Relaxed structures from a DFT study of interstitial H near the interface of nitrided SiO2 on 4H-SiC(11-20)

They can include metastable forms and reference structures, such as a clean host or a free molecule. Learned potentials proposed many of the starting structures, and made any amorphous part.

A periodic cell (C136H9N24O120Si214, charge +1), relaxed in HSE06:
503
Lattice="10.6618 10.0772 0 -10.6618 10.0772 0 0.2082 1.0451 27.3764" pbc="T T T"
Si -8.03 10.246 0.616
Si 2.632 10.246 0.615
C -7.94 12.206 0.581
C 2.722 12.207 0.582
Si 0.949 2.881 0.656
Si -0.71 5.387 0.694
Si -4.464 7.815 0.728
Si 6.197 7.815 0.727
C -4.361 9.689 0.719
C 6.301 9.689 0.719
Si -2.65 10.481 0.74
Si 8.012 10.48 0.742
Si 0.949 12.959 0.655
Si -0.711 15.464 0.693
Si 4.589 5.282 0.797
Si 0.938 7.842 0.787
Si -4.4 12.929 0.802
Si 6.262 12.929 0.802
Si 4.59 15.36 0.798
Si 0.937 17.919 0.788
N -4.452 4.602 0.918
N 0.873 4.641 0.871
N -6.032 7.033 0.928
N 4.629 7.033 0.928
N -0.647 7.134 0.919
N -9.656 9.603 0.873
N 1.006 9.603 0.872
N -2.816 12.227 0.932
N 7.846 12.226 0.933
N -4.453 14.679 0.917
N 0.873 14.719 0.87
N -0.647 17.212 0.919
C 0.038 2.127 2.149
C -1.729 4.667 2.135
C -7.044 9.657 2.141
C 3.618 9.657 2.141
C 0.038 12.204 2.147
C -1.729 14.744 2.135
Si 0.074 0.237 2.185
Si -1.753 2.776 2.19
C 3.58 4.639 2.235
Si -3.498 5.283 2.212
Si 1.817 5.271 2.216
C -3.454 7.169 2.166
C 1.877 7.152 2.233
C 7.207 7.169 2.165
Si 3.648 7.75 2.221
Si -7.013 7.75 2.221
Si -1.68 7.797 2.193
C -1.7 9.699 2.167
C 8.962 9.699 2.169
Si -5.287 10.339 2.213
Si 0.074 10.315 2.184
Si 5.374 10.339 2.213
Si -7.082 12.819 2.214
Si 3.58 12.82 2.215
Si -1.753 12.853 2.189
C 3.58 14.716 2.235
Si 1.817 15.349 2.216
Si -3.498 15.36 2.211
C 1.878 17.229 2.233
Si -1.68 17.874 2.193
C -5.319 12.221 2.262
C 5.343 12.221 2.262
Si 0.916 2.751 3.732
Si -0.841 5.282 3.732
Si -4.362 7.797 3.739
Si 6.3 7.796 3.739
C -4.375 9.689 3.739
C 6.286 9.689 3.739
Si -7.944 10.294 3.718
Si -2.594 10.325 3.74
Si 2.718 10.294 3.718
Si 8.068 10.324 3.741
C -7.972 12.193 3.738
C 2.69 12.193 3.738
Si 0.916 12.828 3.73
Si -0.841 15.359 3.731
C 0.933 4.643 3.759
C -4.378 4.659 3.77
Si 4.494 5.273 3.769
C -6.142 7.173 3.777
C -0.829 7.182 3.76
C 4.52 7.173 3.777
Si 0.958 7.792 3.761
C -9.724 9.685 3.752
C 0.938 9.685 3.751
C -2.6 12.227 3.761
C 8.062 12.227 3.763
Si -4.392 12.843 3.771
Si 6.27 12.843 3.772
C -4.378 14.736 3.77
C 0.933 14.72 3.758
Si 4.494 15.35 3.77
C -0.829 17.26 3.76
Si 0.958 17.869 3.761
Si 0.059 0.239 5.288
C 0.048 2.132 5.286
Si -1.724 2.761 5.295
C 3.603 4.639 5.297
C -1.724 4.65 5.279
Si -3.497 5.283 5.295
Si 1.827 5.272 5.288
C -3.484 7.176 5.282
C 1.843 7.169 5.294
C 7.178 7.176 5.282
Si -7.041 7.796 5.295
Si -1.711 7.8 5.289
Si 3.621 7.796 5.294
C -7.048 9.685 5.271
C -1.717 9.688 5.283
C 3.614 9.685 5.271
C 8.945 9.688 5.284
Si -5.269 10.315 5.276
Si 0.059 10.316 5.287
Si 5.393 10.315 5.276
C -5.283 12.21 5.296
C 0.048 12.209 5.283
C 5.379 12.21 5.297
Si -7.064 12.827 5.278
Si -1.724 12.838 5.294
Si 3.598 12.827 5.279
C -1.723 14.727 5.279
C 3.603 14.716 5.297
Si 1.827 15.349 5.288
Si -3.497 15.36 5.294
C 1.844 17.247 5.294
Si -1.712 17.876 5.289
Si 0.94 2.756 6.819
C -4.388 4.649 6.83
C 0.941 4.644 6.827
Si -0.831 5.281 6.815
Si 4.497 5.276 6.824
C -6.155 7.172 6.832
C -0.823 7.174 6.824
C 4.506 7.172 6.832
Si -4.381 7.799 6.812
Si 0.952 7.797 6.821
Si 6.281 7.798 6.812
C -9.715 9.685 6.832
C -4.385 9.687 6.816
C 0.947 9.685 6.83
C 6.277 9.687 6.816
Si -7.94 10.316 6.814
Si -2.608 10.32 6.818
Si 2.721 10.316 6.814
Si 8.053 10.319 6.817
C -7.948 12.209 6.825
C -2.616 12.213 6.832
C 2.715 12.209 6.825
C 8.047 12.213 6.834
Si -4.392 12.838 6.824
Si 0.94 12.833 6.817
Si 6.269 12.838 6.824
C -4.388 14.726 6.83
C 0.942 14.722 6.826
Si -0.831 15.356 6.815
Si 4.497 15.353 6.825
C -0.823 17.251 6.823
Si 0.952 17.872 6.82
C -3.488 7.175 8.346
C 7.174 7.174 8.345
Si -5.274 10.32 8.345
Si 5.387 10.32 8.345
Si -1.714 17.872 8.349
C 0.05 2.131 8.367
Si -1.726 2.759 8.364
C -1.723 4.646 8.357
C 3.606 4.647 8.361
Si -3.497 5.283 8.355
Si 1.832 5.278 8.352
C 1.842 7.172 8.353
Si -7.045 7.798 8.36
Si -1.713 7.798 8.35
Si 3.617 7.799 8.36
C -7.052 9.688 8.359
C -1.717 9.687 8.357
C 3.611 9.688 8.358
C 8.945 9.686 8.358
Si 0.059 10.317 8.368
C -5.283 12.213 8.356
C 0.052 12.209 8.358
C 5.381 12.213 8.356
Si -7.057 12.836 8.359
Si -1.724 12.834 8.364
Si 3.604 12.836 8.362
C -1.722 14.723 8.356
C 3.607 14.724 8.361
Si -3.495 15.358 8.355
Si 1.831 15.354 8.355
C 1.843 17.249 8.352
Si 0.057 20.392 8.367
Si 0.937 2.755 9.895
C 0.939 4.642 9.893
C -4.387 4.652 9.893
Si -0.837 5.278 9.888
Si 4.504 5.283 9.884
C -6.147 7.178 9.899
C -0.818 7.171 9.883
C 4.514 7.179 9.898
Si -4.372 7.801 9.875
Si 0.958 7.798 9.881
Si 6.289 7.8 9.874
C -9.713 9.683 9.921
C -4.382 9.689 9.876
C 0.95 9.686 9.919
C 6.28 9.688 9.876
Si -7.936 10.314 9.9
Si -2.604 10.319 9.891
Si 2.725 10.317 9.901
Si 8.054 10.316 9.888
C -7.951 12.211 9.911
C -2.618 12.212 9.905
C 2.715 12.212 9.911
C 8.044 12.211 9.91
Si -4.392 12.84 9.882
Si 0.934 12.829 9.896
Si 6.266 12.842 9.883
C -4.387 14.728 9.892
C 0.94 14.719 9.891
Si -0.836 15.349 9.89
Si 4.5 15.358 9.888
C -0.818 17.246 9.881
Si 0.958 17.867 9.88
Si -1.745 2.753 11.446
C -1.738 4.641 11.437
C 3.622 4.659 11.422
Si -3.512 5.29 11.425
Si 1.843 5.282 11.405
C -3.479 7.184 11.405
C 1.856 7.18 11.404
C 7.181 7.18 11.404
Si -7.026 7.796 11.438
Si -1.694 7.803 11.411
Si 3.637 7.803 11.437
C -7.05 9.696 11.448
C -1.718 9.693 11.433
C 3.616 9.698 11.447
C 8.941 9.688 11.433
Si -5.259 10.323 11.403
Si 5.4 10.322 11.402
C -5.277 12.224 11.415
C 0.043 12.205 11.432
C 5.39 12.224 11.417
Si -7.056 12.847 11.436
Si 3.594 12.841 11.449
C -1.737 14.716 11.436
C 3.622 14.733 11.425
Si 1.836 15.34 11.416
Si -3.508 15.36 11.425
C 1.856 17.25 11.401
Si -1.696 17.868 11.408
C 0.035 2.121 11.455
Si 0.059 10.31 11.468
Si -1.74 12.821 11.452
Si 0.053 20.373 11.461
Si 0.94 2.769 12.93
Si -0.82 5.295 12.936
C -0.767 7.173 12.942
C -4.364 9.696 12.941
C 6.297 9.691 12.943
Si -0.816 15.353 12.942
C -0.769 17.243 12.937
Si 1.002 17.847 12.95
C 0.934 4.64 12.955
Si 4.487 5.294 12.976
C -6.102 7.172 13.002
C 4.557 7.174 13.002
Si -4.338 7.802 12.956
Si 1.002 7.795 12.956
Si 6.322 7.792 12.956
Si -7.946 10.334 12.989
Si -2.585 10.301 12.997
Si 2.711 10.339 12.992
Si 8.067 10.284 12.989
C -7.989 12.224 13.026
C -2.642 12.204 13.03
C 2.67 12.222 13.029
C 8.04 12.194 13.037
Si -4.408 12.847 12.967
Si 0.892 12.795 12.996
Si 6.246 12.849 12.968
C -4.395 14.736 13.003
C 0.933 14.7 12.962
C 6.269 14.739 13.006
Si 4.479 15.366 12.981
C 0.955 9.68 13.07
C 0.951 19.751 13.069
N 2.018 7.108 14.221
N -5.442 12.22 14.244
N 5.228 12.22 14.242
N 2.018 17.183 14.217
N 3.492 4.63 14.287
N -3.331 7.147 14.254
N -1.645 9.581 14.332
N 9.009 9.564 14.332
N -0.086 12.081 14.306
N 3.492 14.704 14.293
N -3.337 17.208 14.252
N -0.045 2.043 14.407
Si -3.432 5.401 14.45
Si 1.892 5.383 14.386
Si -1.72 7.825 14.414
Si -5.31 10.456 14.358
Si 5.35 10.457 14.362
Si 1.884 15.447 14.391
Si -3.418 15.45 14.449
Si -1.73 17.864 14.409
Si -1.75 2.813 14.527
C -1.668 4.684 14.531
Si -7.069 7.82 14.462
Si 3.594 7.826 14.465
C -7.011 9.689 14.465
C 3.655 9.69 14.468
Si -1.665 12.842 14.521
Si -7.009 12.962 14.452
Si 3.644 12.953 14.457
C -1.66 14.746 14.531
Si -0.059 10.333 14.558
Si -0.063 20.294 14.555
H 0.455 2.333 15.255
H -7.513 10.041 15.375
H 3.145 10.044 15.373
O -4.321 10.114 15.574
O 6.354 10.127 15.574
O 0.909 5.13 15.688
O -1.01 7.118 15.722
O 0.92 15.239 15.707
O -1.012 17.19 15.721
O -4.192 4.946 15.798
H -2.242 12.351 15.79
H 8.423 12.36 15.814
O -4.197 15.013 15.794
Si -0.681 5.518 15.903
O -6.491 7.328 15.893
O 4.172 7.323 15.893
Si -0.677 15.578 15.901
O -7.567 12.622 15.966
O 3.154 12.605 15.985
O 0.439 9.911 16.078
O 0.456 20 16.078
O 4.155 4.676 17.091
O 4.156 14.76 17.105
Si -4.281 10.014 17.157
Si 6.383 10.021 17.158
Si -4.927 15.129 17.211
Si 5.733 15.133 17.216
O -1.106 5.066 17.392
Si -6.039 7.599 17.417
Si 4.625 7.597 17.418
Si -7.331 13.405 17.396
Si 3.336 13.402 17.404
O -1.115 15.155 17.395
O -5.548 9.125 17.604
O 5.124 9.121 17.601
O -2.915 9.326 17.598
O 7.757 9.342 17.596
O -4.836 6.571 17.75
O 5.825 6.565 17.749
Si 0.528 9.979 17.715
Si 0.538 20.056 17.732
O -4.257 11.492 17.753
O 6.404 11.496 17.759
O 0.425 1.466 18.085
O 1.903 3.586 18.077
O 0.411 11.525 18.126
O 1.906 13.654 18.074
O -4.268 14.076 18.231
O 6.408 14.08 18.226
O -8.715 9.428 18.281
O 1.939 9.419 18.269
O 3.415 7.334 18.448
O 3.41 17.411 18.445
O -6.446 12.573 18.468
O 4.224 12.59 18.494
O -0.603 9.167 18.555
O -0.6 19.257 18.558
Si -4.839 12.641 18.695
Si 5.829 12.651 18.703
Si 0.947 2.675 19.015
Si -0.793 5.029 18.98
Si -2.15 9.291 19.014
Si 8.51 9.296 19.017
Si 0.946 12.749 19.013
Si -0.79 15.109 18.978
O 0.435 6.03 19.321
Si -7.918 8.492 19.349
Si 2.736 8.496 19.341
O 0.433 16.119 19.319
O -0.356 3.533 19.41
O -0.349 13.62 19.415
O -2.77 8.03 19.803
O -2.768 18.107 19.797
O -2.051 5.501 19.884
O -2.416 10.598 19.939
O 8.255 10.601 19.945
O -2.048 15.58 19.889
O -6.713 9.284 20.066
O 3.94 9.292 20.06
O -4.376 12.406 20.203
O 6.308 12.421 20.207
O -8.873 12.247 20.287
O 1.796 12.265 20.291
O 1.784 7.89 20.499
O 1.784 17.972 20.503
Si 0.658 6.773 20.748
Si 0.655 16.853 20.749
Si -2.233 6.863 20.767
Si -2.232 16.942 20.767
Si -3.471 11.295 20.959
Si 7.195 11.298 20.963
O -0.764 7.388 21.229
O -0.764 17.475 21.228
O 6.131 10.165 21.441
Si -6.106 9.776 21.476
Si 4.552 9.781 21.468
O -4.529 10.162 21.454
O -6.935 11.11 21.811
O 3.731 11.118 21.811
Si -8.321 11.913 21.758
Si 2.344 11.921 21.757
O 1.027 5.7 21.904
O 1.024 15.781 21.905
O -3.201 6.617 22.024
O -3.2 16.703 22.024
O -2.625 12.062 22.106
O 8.041 12.055 22.117
O -6.355 8.596 22.547
O 4.308 8.601 22.541
O -9.49 11.052 22.482
O 1.177 11.057 22.483
O -8.002 13.236 22.635
O 2.666 13.24 22.641
O -0.987 4.118 22.661
O -0.989 14.198 22.662
O -3.667 14.309 22.945
Si -2.346 3.282 23.047
Si -2.349 13.363 23.042
O 6.997 14.303 22.95
Si 0.178 5.152 23.175
Si 0.176 15.231 23.176
Si -3.823 5.804 23.296
Si -3.824 15.886 23.293
O -5.356 6.319 23.557
O 5.305 6.324 23.553
Si 4.937 7.897 23.846
Si -5.724 7.891 23.851
O -0.474 6.364 23.991
O -0.476 16.443 23.991
O -4.271 8.534 24.075
O 6.389 8.541 24.072
Si -9.643 10.848 24.08
Si 1.018 10.853 24.078
Si 2.324 3.391 24.202
O 1.209 4.539 24.244
Si 2.323 13.471 24.204
O 1.208 14.618 24.244
O -0.531 10.737 24.445
O -8.763 9.592 24.539
O 1.895 9.595 24.54
O 10.133 10.733 24.451
O -2.101 12.859 24.565
O 8.57 12.86 24.57
O -2.965 5.993 24.665
O -2.967 16.073 24.664
O -9.009 12.138 24.822
O 1.65 12.141 24.825
O -3.103 10.52 25.03
O 7.559 10.522 25.033
Si -1.561 6.663 25.126
O -6.663 8.233 25.137
O 3.997 8.237 25.132
O -1.777 8.26 25.062
O -7.062 13.824 25.107
O 3.599 13.826 25.11
Si -1.563 16.742 25.126
O -1.779 18.339 25.062
Si -3.231 8.933 25.213
Si 7.429 8.935 25.213
Si -1.777 11.415 25.201
Si 8.888 11.414 25.205
Si -7.819 9.178 25.781
Si 2.841 9.18 25.779
O -1.124 6.131 26.592
O -3.753 8.404 26.64
O 6.906 8.405 26.638
O -7.277 10.492 26.63
O 3.385 10.493 26.629
Si -6.619 14.07 26.638
Si 4.043 14.071 26.64
O -1.125 16.21 26.591
H 0.416 3.617 26.798
O 1.888 8.374 26.808
O -1.504 11.411 26.787
O 9.16 11.409 26.791
H 0.418 13.695 26.796
O 1.886 18.452 26.809
O 4.114 5.617 26.867
O -5.07 13.55 26.852
O 5.593 13.551 26.852
O 4.115 15.696 26.868
H -4.691 11.079 27.204
H 5.971 11.08 27.205

A periodic cell (C136H9N24O120Si214, net moment 1 μB), relaxed in HSE06:
503
Lattice="10.6618 10.0772 0 -10.6618 10.0772 0 0.2082 1.0451 27.3764" pbc="T T T"
Si -8.03 10.246 0.617
Si 2.633 10.245 0.616
C -7.941 12.207 0.582
C 2.722 12.206 0.581
Si 0.948 2.881 0.657
Si -0.711 5.387 0.695
Si -4.464 7.815 0.729
Si 6.198 7.815 0.729
C -4.36 9.688 0.72
C 6.301 9.689 0.719
Si -2.65 10.48 0.745
Si 8.012 10.481 0.741
Si 0.949 12.958 0.656
Si -0.71 15.464 0.695
Si 4.589 5.282 0.799
Si 0.939 7.842 0.787
Si -4.401 12.928 0.803
Si 6.262 12.929 0.804
Si 4.59 15.359 0.799
Si 0.938 17.919 0.788
N -4.452 4.602 0.918
N 0.873 4.642 0.87
N -6.033 7.033 0.927
N 4.629 7.033 0.927
N -0.647 7.134 0.918
N -9.656 9.603 0.871
N 1.006 9.603 0.871
N -2.817 12.226 0.931
N 7.846 12.227 0.931
N -4.452 14.679 0.917
N 0.874 14.719 0.87
N -0.647 17.211 0.918
C 0.038 2.126 2.147
C -1.729 4.666 2.135
C -7.044 9.656 2.14
C 3.619 9.656 2.14
C 0.038 12.203 2.146
C -1.729 14.743 2.135
Si 0.074 0.237 2.186
Si -1.753 2.775 2.191
C 3.58 4.639 2.235
Si -3.498 5.282 2.213
Si 1.817 5.271 2.217
C -3.454 7.169 2.165
C 1.878 7.151 2.232
C 7.208 7.169 2.165
Si -7.013 7.75 2.222
Si 3.649 7.749 2.222
Si -1.679 7.796 2.195
C -1.699 9.699 2.169
C 8.962 9.699 2.167
Si -5.288 10.339 2.215
Si 0.075 10.314 2.185
Si 5.375 10.338 2.215
Si -7.083 12.819 2.216
Si 3.58 12.819 2.216
Si -1.753 12.853 2.19
C 3.58 14.716 2.235
Si 1.817 15.348 2.217
Si -3.499 15.359 2.212
C 1.878 17.229 2.232
Si -1.679 17.874 2.194
C -5.32 12.22 2.261
C 5.343 12.22 2.262
Si 0.915 2.75 3.733
Si -0.841 5.281 3.734
Si -4.362 7.796 3.741
Si 6.3 7.796 3.741
C -4.376 9.689 3.738
C 6.286 9.689 3.738
Si -7.944 10.293 3.72
Si -2.594 10.324 3.743
Si 2.718 10.293 3.72
Si 8.068 10.324 3.742
C -7.972 12.192 3.737
C 2.69 12.192 3.737
Si 0.916 12.827 3.731
Si -0.841 15.359 3.733
C 0.933 4.643 3.758
C -4.378 4.659 3.77
Si 4.494 5.272 3.772
C -6.142 7.173 3.777
C -0.829 7.182 3.759
C 4.52 7.173 3.777
Si 0.958 7.792 3.763
C -9.724 9.685 3.751
C 0.938 9.685 3.75
C -2.601 12.226 3.76
C 8.061 12.226 3.761
Si -4.392 12.842 3.773
Si 6.27 12.842 3.773
C -4.378 14.736 3.769
C 0.933 14.72 3.758
Si 4.494 15.35 3.772
C -0.83 17.259 3.759
Si 0.958 17.869 3.763
Si 0.058 0.238 5.29
C 0.047 2.131 5.283
Si -1.725 2.76 5.296
C -1.724 4.649 5.279
C 3.602 4.638 5.297
Si -3.498 5.282 5.297
Si 1.826 5.271 5.291
C -3.485 7.176 5.281
C 1.843 7.169 5.293
C 7.177 7.176 5.281
Si -7.041 7.795 5.296
Si -1.712 7.799 5.291
Si 3.621 7.795 5.297
C -7.049 9.684 5.27
C -1.717 9.687 5.283
C 3.614 9.684 5.27
C 8.944 9.688 5.283
Si -5.27 10.315 5.278
Si 0.059 10.315 5.289
Si 5.393 10.315 5.278
C -5.284 12.21 5.294
C 0.047 12.209 5.281
C 5.378 12.209 5.295
Si -7.065 12.826 5.281
Si -1.725 12.837 5.295
Si 3.598 12.826 5.281
C -1.724 14.727 5.278
C 3.602 14.716 5.296
Si 1.826 15.349 5.29
Si -3.498 15.359 5.296
C 1.843 17.246 5.293
Si -1.712 17.876 5.291
Si 0.938 2.755 6.821
C -4.389 4.648 6.829
C 0.94 4.644 6.826
Si -0.832 5.279 6.819
Si 4.496 5.275 6.829
C -6.156 7.171 6.831
C -0.824 7.173 6.823
C 4.506 7.171 6.831
Si -4.381 7.798 6.814
Si 0.951 7.795 6.823
Si 6.28 7.798 6.815
C -9.716 9.684 6.83
C -4.385 9.686 6.814
C 0.947 9.684 6.829
C 6.277 9.686 6.815
Si -7.941 10.315 6.816
Si -2.609 10.319 6.819
Si 2.721 10.315 6.816
Si 8.053 10.319 6.82
C -7.948 12.208 6.823
C -2.617 12.213 6.83
C 2.714 12.208 6.823
C 8.046 12.213 6.832
Si -4.394 12.837 6.825
Si 0.939 12.832 6.818
Si 6.269 12.837 6.826
C -4.389 14.726 6.829
C 0.94 14.721 6.825
Si -0.832 15.356 6.818
Si 4.496 15.352 6.827
C -0.824 17.25 6.823
Si 0.951 17.873 6.823
C -3.489 7.173 8.344
C 7.173 7.174 8.344
Si -5.276 10.319 8.347
Si 5.386 10.319 8.348
C 0.05 2.132 8.36
Si -1.726 2.757 8.367
C -1.724 4.645 8.356
C 3.605 4.646 8.362
Si -3.497 5.28 8.358
Si 1.83 5.276 8.358
C 1.841 7.171 8.351
Si -7.046 7.797 8.362
Si -1.714 7.796 8.353
Si 3.616 7.797 8.363
C -7.052 9.687 8.357
C -1.718 9.685 8.355
C 3.61 9.687 8.357
C 8.944 9.686 8.357
Si 0.057 10.316 8.369
C -5.284 12.213 8.352
C 0.05 12.208 8.355
C 5.379 12.212 8.354
Si -7.059 12.834 8.364
Si -1.726 12.834 8.364
Si 3.603 12.834 8.363
C -1.724 14.723 8.355
C 3.605 14.723 8.359
Si -3.498 15.358 8.358
Si 1.83 15.354 8.357
C 1.841 17.248 8.351
Si -1.714 17.873 8.353
Si 0.057 20.393 8.371
Si 0.932 2.752 9.902
C -4.389 4.65 9.891
C 0.938 4.641 9.891
Si -0.837 5.274 9.894
Si 4.498 5.279 9.893
C -6.149 7.176 9.897
C -0.82 7.169 9.882
C 4.513 7.176 9.899
Si -4.374 7.8 9.876
Si 0.957 7.794 9.884
Si 6.288 7.799 9.877
C -9.715 9.684 9.919
C -4.383 9.687 9.874
C 0.948 9.683 9.917
C 6.279 9.687 9.875
Si -7.939 10.315 9.903
Si -2.606 10.318 9.892
Si 2.723 10.314 9.902
Si 8.056 10.318 9.894
C -7.951 12.21 9.908
C -2.62 12.211 9.902
C 2.71 12.21 9.906
C 8.043 12.212 9.906
Si -4.396 12.839 9.882
Si 0.931 12.829 9.895
Si 6.266 12.839 9.884
C -4.389 14.727 9.891
C 0.937 14.718 9.889
Si -0.838 15.35 9.892
Si 4.499 15.356 9.889
C -0.82 17.246 9.881
Si 0.957 17.871 9.884
C 0.045 2.13 11.441
C -1.74 4.64 11.437
C 3.617 4.654 11.428
Si -3.511 5.285 11.426
Si 1.833 5.27 11.418
C -3.481 7.181 11.401
C 1.853 7.175 11.402
C 7.182 7.181 11.402
Si -7.029 7.796 11.438
Si -1.695 7.799 11.414
Si 3.633 7.797 11.441
C -7.049 9.692 11.444
C -1.72 9.691 11.43
C 3.613 9.694 11.445
C 8.942 9.691 11.433
Si -5.263 10.323 11.404
Si 5.398 10.322 11.404
C -5.28 12.223 11.407
C 0.041 12.203 11.428
C 5.379 12.223 11.411
Si -7.067 12.839 11.448
Si -1.743 12.821 11.45
Si 3.591 12.84 11.447
C -1.739 14.716 11.434
C 3.618 14.732 11.423
Si 1.833 15.342 11.416
Si -3.511 15.362 11.427
C 1.853 17.249 11.401
Si -1.694 17.875 11.413
Si -1.739 2.746 11.455
Si 0.056 10.306 11.467
Si 0.057 20.388 11.471
Si -0.82 5.288 12.944
C -0.771 7.173 12.943
C -4.365 9.692 12.941
C 6.295 9.69 12.941
Si -0.817 15.357 12.941
C -0.768 17.243 12.938
Si 0.903 2.732 13.014
C 0.925 4.635 12.956
Si 4.479 5.286 12.988
C -6.106 7.17 13
C 4.558 7.169 13.003
Si -4.342 7.798 12.954
Si 1.001 7.786 12.958
Si 6.322 7.793 12.957
Si -7.953 10.333 12.99
Si -2.59 10.301 12.993
Si 2.707 10.335 12.99
Si 8.071 10.295 12.997
C -7.988 12.213 13.024
C -2.643 12.204 13.022
C 2.664 12.22 13.025
C 8.014 12.202 13.027
Si -4.413 12.846 12.96
Si 0.888 12.795 12.993
Si 6.245 12.847 12.963
C -4.397 14.736 13.002
C 0.93 14.699 12.959
C 6.264 14.737 13.002
Si 4.479 15.365 12.98
Si 0.999 17.861 12.954
C 0.952 9.676 13.067
C 0.952 19.749 13.069
N -3.339 7.14 14.247
N 2.022 7.1 14.211
N -5.439 12.217 14.225
N 5.219 12.217 14.236
N -3.334 17.209 14.25
N 2.019 17.18 14.215
N -0.121 1.982 14.295
N 3.491 4.623 14.303
N -1.652 9.583 14.328
N 9.007 9.566 14.331
N -0.09 12.08 14.303
N 3.489 14.701 14.29
Si -3.423 5.386 14.445
Si 1.876 5.362 14.399
Si -1.732 7.825 14.41
Si -5.313 10.461 14.356
Si 5.346 10.456 14.355
Si 1.882 15.447 14.387
Si -3.418 15.454 14.445
Si -1.725 17.883 14.41
Si -1.694 2.773 14.52
C -1.665 4.675 14.533
Si -7.072 7.821 14.46
Si 3.589 7.819 14.462
C -7.009 9.685 14.463
C 3.651 9.686 14.464
Si -1.67 12.842 14.514
Si -7.021 12.948 14.469
Si 3.641 12.951 14.451
C -1.662 14.744 14.528
Si -0.064 10.331 14.551
Si -0.072 20.383 14.551
H 1.347 3.104 14.99
H -7.516 10.039 15.369
H 3.141 10.041 15.369
O -4.325 10.132 15.581
O 6.341 10.123 15.574
O 0.904 5.232 15.727
O -1.048 7.132 15.733
O 0.918 15.236 15.703
O -1.018 17.186 15.721
O -4.202 4.946 15.79
H -2.246 12.348 15.783
H 8.399 12.36 15.792
O -4.196 15.02 15.792
Si -0.699 5.531 15.905
O -6.494 7.325 15.894
O 4.17 7.327 15.896
Si -0.679 15.579 15.895
O -7.394 12.563 16.032
O 3.149 12.605 15.981
O 0.436 9.913 16.073
O 0.435 19.986 16.075
O 4.169 4.692 17.129
O 4.153 14.761 17.106
Si -4.29 10.029 17.162
Si 6.378 10.02 17.155
Si -4.913 15.14 17.215
Si 5.732 15.134 17.208
O -1.133 5.088 17.398
Si -6.038 7.599 17.415
Si 4.629 7.6 17.416
Si -7.288 13.4 17.432
Si 3.336 13.401 17.397
O -1.109 15.15 17.393
O -5.546 9.123 17.608
O 5.117 9.127 17.607
O 7.747 9.335 17.599
O -2.917 9.353 17.606
O -4.837 6.57 17.75
O 5.84 6.58 17.746
Si 0.528 9.974 17.707
Si 0.525 20.051 17.711
O -4.279 11.499 17.779
O 6.405 11.494 17.762
O 0.406 1.444 18.122
O 1.917 3.559 18.056
O 0.411 11.518 18.131
O 1.906 13.651 18.074
O -4.232 14.092 18.23
O 6.404 14.083 18.225
O -8.725 9.42 18.27
O 1.939 9.413 18.264
O 3.426 7.333 18.457
O -0.6 9.16 18.55
O 4.222 12.589 18.49
O 3.417 17.412 18.452
O -6.422 12.629 18.569
O -0.603 19.241 18.556
Si -4.81 12.67 18.724
Si 5.828 12.652 18.696
Si 0.949 2.67 19
Si -0.793 5.035 18.974
Si -2.145 9.292 19.012
Si 8.511 9.292 19.012
Si 0.948 12.745 19.011
Si -0.786 15.106 18.973
O 0.433 6.042 19.318
Si -7.924 8.498 19.339
Si 2.739 8.497 19.337
O 0.439 16.113 19.321
O -0.343 3.546 19.402
O -0.347 13.617 19.417
O -2.768 8.028 19.797
O -2.769 18.108 19.805
O -2.043 5.499 19.9
O 8.253 10.597 19.944
O -2.042 15.579 19.888
O -2.389 10.591 19.958
O -6.725 9.3 20.061
O 3.934 9.303 20.063
O -4.306 12.444 20.222
O 6.304 12.422 20.205
O -8.87 12.267 20.288
O 1.798 12.263 20.292
O 1.788 7.895 20.5
O 1.787 17.972 20.502
Si 0.657 6.78 20.744
Si 0.66 16.854 20.746
Si -2.228 6.867 20.766
Si -2.227 16.94 20.764
Si -3.444 11.298 20.968
Si 7.194 11.3 20.956
O -0.762 7.4 21.23
O -0.76 17.47 21.231
O -4.529 10.178 21.438
O 6.129 10.17 21.445
Si -6.107 9.791 21.464
Si 4.551 9.783 21.47
O -6.931 11.125 21.813
O 3.727 11.114 21.828
Si -8.318 11.926 21.751
Si 2.343 11.921 21.758
O 1.025 5.707 21.903
O 1.032 15.784 21.907
O -3.196 6.629 22.027
O -3.195 16.694 22.024
O -2.604 12.044 22.137
O 8.038 12.06 22.112
O -6.348 8.611 22.539
O 4.313 8.596 22.538
O -9.485 11.062 22.48
O 1.172 11.063 22.485
O -7.999 13.245 22.638
O 2.665 13.242 22.64
O -0.987 4.12 22.664
O -0.98 14.197 22.67
O 6.998 14.312 22.947
Si -2.348 3.286 23.042
O -3.657 14.302 22.952
Si -2.337 13.359 23.054
Si 0.177 5.158 23.173
Si 0.184 15.235 23.177
Si -3.821 5.813 23.292
Si -3.817 15.881 23.292
O -5.355 6.33 23.552
O 5.311 6.32 23.554
Si -5.723 7.904 23.844
Si 4.94 7.894 23.844
O -0.477 6.367 23.991
O -0.471 16.446 23.993
O -4.27 8.545 24.074
O 6.392 8.537 24.073
Si -9.643 10.857 24.075
Si 1.021 10.855 24.08
Si 2.323 3.398 24.201
O 1.209 4.546 24.243
Si 2.326 13.473 24.204
O 1.216 14.625 24.248
O 10.131 10.741 24.444
O -8.767 9.599 24.539
O 1.901 9.598 24.538
O -0.526 10.736 24.454
O -2.087 12.866 24.581
O 8.561 12.862 24.567
O -2.968 5.999 24.666
O -2.963 16.073 24.664
O -9.012 12.145 24.822
O 1.652 12.145 24.826
O -3.099 10.525 25.034
O 7.559 10.521 25.029
Si -1.563 6.666 25.127
O -6.665 8.241 25.129
O 3.999 8.235 25.129
O -1.777 8.264 25.063
O -7.064 13.828 25.109
O 3.604 13.825 25.11
Si -1.559 16.742 25.127
O -1.776 18.34 25.064
Si -3.23 8.938 25.215
Si 7.43 8.935 25.213
Si -1.77 11.417 25.209
Si 8.885 11.417 25.201
Si -7.821 9.183 25.778
Si 2.845 9.179 25.778
O -1.125 6.133 26.591
O -3.755 8.406 26.639
O 6.907 8.406 26.639
O -7.278 10.495 26.628
O 3.387 10.492 26.629
Si -6.62 14.071 26.64
Si 4.045 14.07 26.64
O -1.124 16.209 26.592
H 0.418 3.619 26.797
O 1.887 8.376 26.806
O -1.5 11.407 26.795
O 9.157 11.41 26.787
H 0.419 13.696 26.796
O 1.887 18.454 26.806
O 4.114 5.619 26.868
O -5.07 13.551 26.851
O 5.594 13.551 26.852
O 4.115 15.695 26.868
H -4.69 11.079 27.205
H 5.971 11.079 27.205
